* RbGeIO6 [P312]: an optimally tuned hybrid (PBE-based) tuned fraction of short-range exact exchange 29.3 %, Wannier function spread (tuning orbital) 2.65 Å²